Calculated properties

DFT-r2SCAN run on 3C-SiC (space group F-43m) doped with 1.8×10²¹ cm⁻³ Ga occupying 3.7% of the C sites, neutral dopants in a periodic supercell, undoped r2SCAN lattice parameters, without SOC (remark: not checked against measurements; the valence band edge is ill-defined) finished: calculated mean energy of the majority-spin Ga p level in the gap (above the valence band edge) = 0.83 eV, calculated bottom of the majority-spin Ga p level in the gap (above the valence band edge) = -0.090 eV, calculated top of the majority-spin Ga p level in the gap (above the valence band edge) = 1.44 eV, electron filling of the majority-spin gallium p level in the bandgap = 96 %, share on Ga of the majority-spin Ga p level in the gap = 31 %